Calculated properties

Compound & Space group & Method & Electron effective mass [m_e] \\
\hline
La2SeSO2 & Cmc21, orthorhombic & r2SCAN meta-GGA & 0.51 \\
CaAgAuGeS$_{2}$Se$_{2}$ & No. 5 & r2SCAN meta-GGA & 0.32 \\
Ge$_{2}$BiSbSe$_{5}$ & No. 8 & r2SCAN meta-GGA & 0.16 \\
CaPdO$_{3}$ & No. 63 & MS2 & 1.06 \\